Relaxed structures from a DFT study of Sc on Ge's site in GeO2 (P42/mnm)

They can include metastable forms and reference structures, such as a clean host or a free molecule. Learned potentials proposed many of the starting structures, and made any amorphous part.

A periodic cell (Ge47O96Sc, net moment 1 μB), relaxed in HSE06:
144
Lattice="0 8.8233 8.6103 8.8233 0 -8.6103 0 8.8233 -8.6103" pbc="T T T"
O 7.494 7.465 -14.355
Ge 8.753 8.894 -14.249
O 7.981 5.278 -12.921
Ge 6.627 6.617 -12.91
O 5.285 7.975 -12.918
O 7.944 9.702 -12.838
Ge 8.82 4.412 -11.483
O 7.472 7.469 -11.467
Ge 4.415 8.816 -11.48
O 5.754 10.181 -11.466
O 7.466 11.892 -11.466
O 7.967 5.261 -10.041
Ge 6.616 6.613 -10.041
O 5.262 7.962 -10.037
O 3.564 9.672 -10.046
O 7.967 9.679 -10.025
Ge 6.608 11.038 -10.039
O 5.263 12.383 -10.049
O 7.974 14.082 -10.046
O 7.49 3.029 -8.611
O 5.763 5.754 -8.609
O 3.033 7.483 -8.593
O 7.468 7.467 -8.607
Ge 4.412 8.828 -8.607
Ge 8.822 8.824 -8.6
O 1.437 10.237 -8.596
O 5.762 10.178 -8.606
O 7.469 11.885 -8.606
Ge 8.819 13.234 -8.607
O 7.409 16.209 -8.596
O 5.273 3.55 -7.177
O 3.588 5.235 -7.176
O 7.966 5.258 -7.178
Ge 2.299 6.524 -7.168
Ge 6.621 6.61 -7.174
O 5.26 7.959 -7.177
O 3.569 9.683 -7.168
O 7.967 9.679 -7.18
Ge 6.613 11.034 -7.175
Ge 2.233 11.063 -7.179
O 5.267 12.379 -7.164
O 7.964 14.078 -7.168
Ge 6.583 15.413 -7.179
Ge 6.614 2.209 -7.148
O 7.925 0.898 -7.016
O 0.907 7.916 -7.013
O 5.73 1.378 -5.711
O 3.068 3.059 -5.737
O 7.445 3.094 -5.711
Ge 4.43 4.393 -5.724
Ge 8.819 4.413 -5.735
O 1.363 5.754 -5.742
O 5.764 5.755 -5.737
O 3.069 7.46 -5.742
O 7.467 7.465 -5.747
Ge 4.422 8.828 -5.741
O 1.358 10.153 -5.745
O 5.764 10.175 -5.744
O 3.057 11.88 -5.733
O 7.471 11.882 -5.744
Ge 4.412 13.234 -5.739
Ge 8.819 13.224 -5.741
O 5.766 14.589 -5.733
Ge 2.206 2.203 -4.304
Ge 6.595 2.228 -4.283
O 0.856 3.561 -4.308
O 5.259 3.564 -4.287
O 3.554 5.269 -4.309
O 7.977 5.268 -4.3
Ge 2.197 6.626 -4.298
Ge 6.62 6.617 -4.304
O 0.837 7.986 -4.274
O 5.262 7.968 -4.308
O 3.545 9.666 -4.311
O 7.97 9.676 -4.341
Ge 2.206 11.02 -4.3
Ge 6.616 11.03 -4.313
O 0.848 12.361 -4.307
O 5.26 12.386 -4.313
O 3.559 14.088 -4.313
O 3.066 3.068 -2.873
Ge 4.4 4.423 -2.863
O 1.346 5.771 -2.87
O 5.755 5.757 -2.873
O 3.053 7.477 -2.87
O 7.461 7.457 -2.879
Ge 4.411 8.827 -2.872
O 1.354 10.175 -2.857
O 5.72 10.203 -2.898
O 3.06 11.882 -2.87
O 7.444 11.926 -2.898
Ge 0.007 13.231 -2.869
Ge 4.404 13.242 -2.877
O 1.375 14.553 -2.89
O 5.765 14.586 -2.87
O 3.093 16.272 -2.89
Ge 0.002 8.821 -2.826
O 7.913 9.734 -1.617
O 0.886 16.76 -1.559
Ge 6.612 11.034 -1.466
Ge 2.186 15.46 -1.459
Ge 2.231 2.221 -1.436
O 0.857 3.561 -1.441
O 3.55 5.273 -1.44
Ge 2.209 6.614 -1.43
Ge 6.602 6.592 -1.436
O 0.856 7.967 -1.415
O 5.262 7.966 -1.441
O 3.562 9.68 -1.431
Ge 2.21 11.031 -1.43
O 0.861 12.385 -1.426
O 5.268 12.378 -1.443
O 3.556 14.09 -1.428
Sc 8.745 8.902 -0.052
O 3.096 3.099 -0.002
Ge 0 4.402 0
Ge 4.411 4.413 0.002
O 5.724 5.728 -0.002
O 1.353 5.76 0.002
O 3.064 7.47 0.002
Ge 4.421 8.823 0
O 1.356 10.178 0.004
O 5.794 10.157 -0.001
O 3.069 11.883 0.002
Ge 4.431 13.216 -0.016
O 1.34 14.614 0.017
O 0.854 3.56 1.445
O 3.557 5.266 1.447
Ge 2.21 6.613 1.435
O 0.855 7.968 1.431
O 5.263 7.969 1.445
O 3.565 9.681 1.433
Ge 2.213 11.026 1.436
O 0.865 12.387 1.434
O 1.352 5.76 2.866
O 3.063 7.471 2.866
Ge 0 8.824 2.854
Ge 4.41 8.827 2.875
O 1.358 10.179 2.863
Ge 2.209 6.614 4.295
O 0.859 7.965 4.27
O 3.555 9.67 4.31
Ge 0.009 8.814 5.694
O 1.366 10.186 5.731

A periodic cell (Ge47O96Sc, charge -1), relaxed in HSE06:
144
Lattice="0 8.8233 8.6103 8.8233 0 -8.6103 0 8.8233 -8.6103" pbc="T T T"
O 7.458 7.458 -14.343
O 7.974 5.272 -12.917
Ge 6.62 6.62 -12.916
O 5.272 7.974 -12.917
O 7.968 9.678 -12.885
Ge 6.616 11.031 -12.907
Ge 8.817 4.413 -11.482
O 7.469 7.469 -11.472
Ge 4.413 8.817 -11.482
O 5.764 10.173 -11.476
O 7.473 11.883 -11.476
O 3.57 9.679 -10.052
O 5.269 12.378 -10.054
O 7.967 14.077 -10.052
O 7.965 5.266 -10.042
Ge 6.616 6.616 -10.044
O 5.266 7.965 -10.042
O 7.969 9.678 -10.037
Ge 6.613 11.034 -10.043
O 7.481 3.044 -8.61
Ge 4.412 4.412 -8.61
Ge 8.82 4.403 -8.61
O 5.763 5.763 -8.61
O 3.044 7.481 -8.61
O 7.47 7.47 -8.61
Ge 4.403 8.82 -8.61
O 5.763 10.175 -8.61
O 7.471 11.884 -8.61
Ge 6.627 2.197 -7.153
O 5.266 3.557 -7.176
O 3.557 5.266 -7.176
O 7.965 5.266 -7.178
Ge 2.197 6.627 -7.152
Ge 6.616 6.616 -7.175
O 5.266 7.965 -7.178
O 3.57 9.679 -7.168
O 7.969 9.678 -7.182
Ge 6.613 11.034 -7.177
Ge 2.229 11.052 -7.175
O 5.269 12.378 -7.166
O 7.967 14.077 -7.168
Ge 6.594 15.418 -7.175
O 7.925 0.898 -7.033
O 0.898 7.925 -7.033
O 5.726 1.377 -5.717
O 3.059 3.06 -5.738
O 7.446 3.097 -5.717
Ge 4.412 4.412 -5.739
Ge 8.817 4.413 -5.738
O 1.377 5.726 -5.717
O 5.764 5.764 -5.737
O 3.097 7.446 -5.717
O 7.469 7.469 -5.747
Ge 0 8.823 -5.712
Ge 4.413 8.817 -5.738
O 1.365 10.189 -5.733
O 5.764 10.173 -5.744
O 3.067 11.89 -5.736
O 7.473 11.883 -5.744
Ge 4.412 13.235 -5.739
O 5.756 14.58 -5.736
O 5.263 3.56 -4.3
O 3.56 5.263 -4.3
O 7.974 5.272 -4.303
Ge 2.207 6.616 -4.297
Ge 6.62 6.62 -4.303
O 0.855 7.968 -4.274
O 5.272 7.974 -4.303
O 3.551 9.672 -4.307
O 7.968 9.678 -4.335
Ge 2.203 11.026 -4.306
Ge 6.616 11.031 -4.312
O 0.849 12.375 -4.307
O 5.263 12.384 -4.309
O 3.56 14.086 -4.309
O 3.067 3.067 -2.873
Ge 4.412 4.412 -2.87
O 1.35 5.764 -2.865
O 5.756 5.756 -2.873
O 3.059 7.473 -2.865
O 7.458 7.458 -2.877
Ge 0 8.823 -2.856
Ge 4.41 8.829 -2.872
O 1.354 10.177 -2.862
O 5.726 10.2 -2.892
O 3.059 11.883 -2.872
O 7.446 11.92 -2.892
Ge 0.006 13.234 -2.872
Ge 4.412 13.235 -2.87
O 1.377 14.549 -2.892
O 5.764 14.587 -2.872
O 3.097 16.27 -2.892
O 7.925 9.721 -1.577
O 0.898 16.749 -1.577
Ge 6.627 11.02 -1.457
Ge 2.197 15.45 -1.457
Ge 2.229 2.229 -1.434
O 0.856 3.57 -1.441
O 3.554 5.269 -1.444
Ge 2.21 6.613 -1.433
Ge 6.594 6.594 -1.434
O 0.855 7.969 -1.427
O 5.253 7.967 -1.441
O 3.557 9.681 -1.431
Ge 2.207 11.031 -1.434
O 0.858 12.381 -1.431
O 5.266 12.381 -1.433
O 3.557 14.089 -1.433
Sc 0 0 0.001
O 1.437 1.437 0.001
O 3.102 3.102 0.001
Ge 4.412 4.412 0.001
O 5.721 5.721 0.001
O 1.352 5.763 0.001
O 7.386 7.386 0.001
O 3.06 7.472 0.001
Ge 0 8.823 0.001
Ge 4.42 8.827 0.001
O 1.353 10.176 0.001
O 5.78 10.165 0.001
O 3.06 11.884 0.001
Ge 0.003 13.244 0.001
O 1.342 14.603 0.001
O 0.856 3.57 1.443
O 3.554 5.269 1.445
Ge 2.21 6.613 1.434
O 0.855 7.969 1.428
O 5.253 7.967 1.443
O 3.557 9.681 1.432
Ge 2.207 11.031 1.435
O 0.858 12.381 1.432
O 1.35 5.764 2.866
O 3.059 7.473 2.866
Ge 0 8.823 2.857
Ge 4.41 8.829 2.873
O 1.354 10.177 2.863
Ge 0.006 13.234 2.873
Ge 2.208 6.616 4.298
O 0.855 7.968 4.275
O 3.551 9.673 4.308
Ge 2.203 11.026 4.307
O 0.849 12.375 4.308
Ge 0 8.823 5.713
O 1.365 10.189 5.734
